compound & space group & system & theory & remark & result \\
\hline
bare Si(100), with buckled dimers (p(2×2)) & - & Cl atom (in Cl3Mo; bonded to Mo, and to Si of the surface; one of 2 alike) of reacted MoCl5 (split into Cl3Mo (on Si) and 2 × Cl (on Si)), coverage 0.85 per nm² & PBEsol ΔSCF on r²SCAN+rVV10 geometries & not checked against measurements; other products may be lower & Cl 2p3/2 binding energy minus that of Cl bonded to H in gaseous HCl -3.43 eV \\
amorphous SiO2 with 4.1 OH per nm² & - & band of the Si-O stretch of O bonded to Hf and Si (mixed with the bend of OH bonded to Si; 2 modes per cell) at the reacting site before the step O-H* + O-Hf(NEtMe)3* → (O)2Hf(NEtMe)2* + HNEtMe (earlier: Hf(NEtMe)4 binds at O-H and loses NEtMe as HNEtMe), 1.5 nm² cell & rev-vdW-DF2 & such values missed their lab check in r2SCAN+rVV10; one small patch, and a learned potential made the glass & intensity-weighted mean harmonic frequency 960 cm⁻¹ \\
MgO & - & Na substituting for Mg complexed with N substituting for O (Na_Mg–N_O), charge 0, spin 1, about C2v symmetry, nucleus: Mg with 5 O at 1.99 to 2.09 Å and 1 N at 2.19 Å, 2.19 Å from the atom with the most spin & r²SCAN on HSE06 geometries & the isotropic part lacks core polarization & isotropic part of the ²⁵Mg hyperfine tensor 0.67 MHz; ²⁵Mg axial hyperfine parameter b (A∥ = a + 2b) -0.92 MHz \\
gas-phase reaction SiH2I2 + (CH3)3CNH2 → SiHI2NHC(CH3)3 + H2 & - & - & CCSD(T)//ωB97X-D3(BJ) & - & ΔrH(298 K) -63.1 kJ mol⁻¹ \\
amorphous In-Ga-Zn oxide (In:Ga:Zn = 1:3:6) & - & In atom (with a share of the trapped electrons; neighbours O at 2.18, 2.19, 2.22 and 2.41 Å; nearest metal Zn at 2.59 Å; 2.67 Å from the defect) at interstitial H (charge -1; as a hydroxyl; nearest metals Zn at 2.4 Å, Zn at 2.4 Å, Ga at 2.6 Å, In at 2.7 Å and Ga at 3.0 Å) & r²SCAN ΔSCF & not checked against measurements; a learned potential made the glass; metals trap two of the electrons, and in HSE06 such forms are almost never as stable as charge +1; includes a lasting rearrangement of the glass; without the cell's charged background, about 0.2 eV higher per unit of positive charge & In 3d BE shift vs. mean In BE of the defect-free film -0.39 eV \\
polar Pca2_1 ZrO2(001) slab between two CoAl(110) electrodes held at the same potential & - & 8 cation planes thick, CsCl-type CoAl strained to fit the film, abrupt single-domain model, polarization counted from cubic fluorite, polarized from bottom to top, with one O moved from the film's outermost layer into the electrode at the bottom interface, one per 80 Å², neutral cell & r²SCAN+rVV10 & not checked against measurements; the electrode is strained by up to 6.5% & electrons transferred from defect to bottom-electrode atoms (Bader) -0.34; number of electrons donated by the defect to the top electrode's own atoms (Bader analysis) 0.11; Bader charge of the shifted O atom -1.39 e; depth of the moved O beyond the electrode's interfacial metal plane 0.73 Å \\
Ge & Fd-3m & ordered alloy with C on 1 of 16 Ge sites, neutral Ge15C cell of symmetry F-43m, in tension along [111], other stresses relaxed & DFT (PBEsol) & not checked against measurements; earlier instabilities weren't tested & theoretical tensile strength, taken at the first true-stress peak 11.0 GPa; engineering strain at the peak of the tensile stress–strain curve 20 %; Δσ_ideal/σ_ideal(pure host) -18.9 % \\
amorphous In-Ga-Zn-O (In:Ga:Zn = 5:1:6) & - & H atom (neighbours Zn at 1.64 Å (which has 3 O), In at 2.24 Å (5 O); nearest O at 2.61 and 2.70 Å) at an O vacancy with one H 2.7 Å away (charge -1; as H on metal; the missing O was bonded to 1 In, 1 Ga and 1 Zn; the metals nearest to the vacant site are Ga at 1.6 Å, Zn at 1.7 Å, In at 2.3 Å, Zn at 3.2 Å and Zn at 3.7 Å) & LAK on r²SCAN geometries & such values missed their lab check, which had only other elements; a learned potential made the glass; it may ionize in a larger cell; metals trap two of the electrons, and in HSE06 such forms are almost never as stable as charge +1 & ²H quadrupole coupling constant C_Q 0.044 MHz; quadrupolar asymmetry parameter ηQ 0.42 \\
H2* → 2 H* on Si-terminated CoSi2(111) with 9.9 Cl atoms per nm² preadsorbed & - & periodic surface cell of 1.12 square nanometres & harmonic transition-state theory on rev-vdW-DF2 & this method missed its lab check on clean surfaces' barriers; the layer has a lower arrangement that the search missed; the barrier may be too high, as the path starts above the reactants' lowest state; the surface itself rearranges; counts from the reactant's rearranged layer; the top may be too high, as its layer is in a higher form than the reactant's; may include a further rebuilding of the surface; DFT didn't follow the whole path & log10 of the probability of reaction per impinging gas molecule at 300 °C, provided the layer does not block it -14.3 \\
AlN & - & vacancy on the Al sublattice complexed with C substituting for N (V_Al–C_N), total spin moment of 1 μB in the -1 charge state and 0 μB in the -2 charge state & HISS & one charge is never the lowest (negative U); from an extrapolated curve; such barriers missed their lab check, and real ones can be far lower & classical hole capture barrier at charge -2 from the configuration coordinate diagram 1.55 eV \\
amorphous In-Ga-Zn-O (In:Ga:Zn = 1:3:2) & - & Ga atom (bonded to 5 O; 2.43 Å from the defect) at an O vacancy (charge +2; the missing O was bonded to 1 In and 2 Ga; nearest metals In at 2.2 Å, Ga at 2.4 Å, Ga at 2.8 Å, Ga at 2.9 Å and Zn at 3.0 Å) & r2SCAN meta-GGA & such values missed their lab check; a learned potential made the glass & ⁷¹Ga NMR quadrupolar coupling parameter C_Q 22.9 MHz; quadrupolar asymmetry parameter ηQ 0.32 \\
Ti & P63/mmc & Cl trapped at a vacancy & PBEsol on rescaled r²SCAN geometries & not checked against measurements & log10 of the vacancy concentration per host atom required to trap 50% of the Cl at 100 °C -15.6; log10 of the vacancy concentration per host atom required to trap 50% of the Cl at 400 °C -9.2; log10 of the vacancy concentration per host atom required to trap 50% of the Cl at 800 °C -6.2 \\
amorphous In-Ga-Zn oxide (In:Ga:Zn = 2:3:1) & - & Ga atom (with a share of the trapped electrons; neighbours O at 1.82, 1.88 and 1.94 Å; nearest metal Zn at 2.45 Å; 1.28 Å from the defect) at an O vacancy (charge 0; the missing O was bonded to 1 In, 1 Ga and 2 Zn; nearest metals Ga at 1.3 Å, Zn at 1.8 Å, Zn at 1.9 Å, In at 2.4 Å and In at 3.3 Å) & r2SCAN meta-GGA & a learned potential made the glass & s-electron gain inside the atomic sphere vs. the same atom with no defect 0.10 \\
dissociation of adsorbed SiHOCH(CH3)2 into adsorbed SiOCH(CH3)2 and H on Si/Ti-terminated C54 TiSi2(131) (a < b < c setting) & - & - & harmonic transition-state theory on r²SCAN+rVV10//rev-vdW-DF2 & the same calculation in rev-vdW-DF2 missed its lab check on barriers & log10 of the rate constant of the forward reaction in s⁻¹ at 200 °C 6.4; log10 of the rate constant of the forward reaction in s⁻¹ at 300 °C 7.6; log10 of the rate constant of the forward reaction in s⁻¹ at 400 °C 8.4; log10 of the reverse rate coefficient in s⁻¹ per surface site at 300 °C, for unit coverages of the reacting species 8.4 \\
gas-phase ligand exchange Ni(CH2CHCH2)Cp + SiH2I2 → NiCpI + SiH2ICH2CHCH2 & - & - & ωB97M-V//ωB97X-D3(BJ) & - & triplet-path quantum tunneling correction factor (Eckart method, highest TS, T = 100 °C) 1; triplet-path quantum tunneling correction factor (Eckart method, highest TS, T = 200 °C) 1; triplet-path quantum tunneling correction factor (Eckart method, highest TS, T = 300 °C) 1; triplet-path quantum tunneling correction factor (Eckart method, highest TS, T = 400 °C) 1 \\
amorphous In-Ga-Zn-O (In:Ga:Zn = 2:1:1) & - & O atom (bonded to 1 In, 2 Ga and 1 Zn; 2.73 Å from the defect) at interstitial H (charge -1; as H on metal; nearest metals Ga at 1.6 Å, In at 2.6 Å, Ga at 2.7 Å, Zn at 2.7 Å and Ga at 2.8 Å) & LAK on r²SCAN geometries & such values missed their lab check; a learned potential made the glass; usually not the lowest form at this charge & C_Q (e²qQ/h) of ¹⁷O -1.71 MHz \\
Pd2Si & P-62m & Pt migration by the interstitial mechanism & RPBE on r²SCAN geometries & not checked against measurements; the whole cell distorts, so it may depend on the cell's size & 3D migration barrier 1.45 eV; formation energy of the highest transition state for Pt migration, referenced to bulk Pt 1.56 eV; activation energy for migration as a true interstitial, with no stop on a host atom's site 2.06 eV \\
Pca2₁ Hf0.5Zr0.5O2 with 12.5% La on cation sites and 6.25% F on anion sites & - & cell and ions relaxed to zero stress, single Hf14Zr14La4O60F4 SQS cell & HSE06 hybrid DFT & not checked against measurements & theoretical band gap (counting any defect levels) 5.65 eV \\
cluster of 2 Ni atoms on a single layer of 1T-PtSe2 & - & unreacted on the surface & DFT (PBEsol) & the same calculation in r2SCAN+rVV10 missed its lab check; rests on an intact structure that is metastable against reacting with the surface & ΔE(upright or heaped − flat-lying) 0.91 eV \\
fluorinated bixbyite In2O3(111), with 3.4 bridging F per nm² & - & C atom (in C5H7O2; bonded to O and 2 C; one of 2 alike) of reacted acetylacetone (enol) (split into C5H7O2 (on In) and H (on O)), coverage 0.56 per nm² & r²SCAN+rVV10 & other products may be lower & r(C-O) 1.28 Å; smallest bonded C–C distance 1.40 Å; maximum bond distance r_max(C–C) 1.50 Å; height relative to the topmost heavy atom of the surface before adsorption 1.3 Å \\
adsorbate-free Al(111) surface & - & ordered monolayer of the thiol C12H26S (R-SH → RS* + ½ H2, R = dodecyl), molecular coverage 4.84 nm⁻², 1 per periodic cell & rev-vdW-DF2 & not checked against measurements & work function Φ of the uncoated substrate 4.32 eV \\
the gas-phase abstraction Ru(dmbd)(CO)3 + Br → Ru(CH3C(CH2)C(CH2)CH2)(CO)3 + HBr & - & dmbd: 2,3-dimethylbutadiene & transition-state theory with Eckart tunneling on ωB97M-V//ωB97X-D3(BJ) & not checked against measurements & common logarithm of the high-pressure limiting rate coefficient in cm³ molecule⁻¹ s⁻¹ at 100 °C -16.7; common logarithm of the high-pressure limiting rate coefficient in cm³ molecule⁻¹ s⁻¹ at 200 °C -15.8; common logarithm of the high-pressure limiting rate coefficient in cm³ molecule⁻¹ s⁻¹ at 300 °C -15.1; common logarithm of the high-pressure limiting rate coefficient in cm³ molecule⁻¹ s⁻¹ at 400 °C -14.6 \\
NbBr5(ads) → NbBr4(ads) + Br(ads) on NbSi2(10-12) (Si termination, I precoverage 5.2 nm⁻²) & - & periodic surface cell of 1.53 square nanometres & rev-vdW-DF2 & this method missed its lab check on clean surfaces' barriers; an adsorbed state may be short-lived; the saddle has no imaginary mode on a rigid slab; the surface itself rearranges; the layer rearranges into a higher form than its reference, and a lower one may exist & forward barrier Ea,fwd, referenced to the adsorbed reactant 1.12 eV \\
a free-standing (101) film of 5 cation layers cut from non-polar orthorhombic (Pbcn) ZrO2 & - & indexed on a 5.0 × 5.6 × 5.2 Å cell, bare & r²SCAN+rVV10 & not checked against measurements; the Pbcn crystal isn't quite a minimum; it may have no barrier to the lower form; only metastable; the k-mesh can miss a band edge & ionization energy (IE) on the side with the higher vacuum energy 6.19 eV; EA (higher-vacuum-level surface) 2.54 eV \\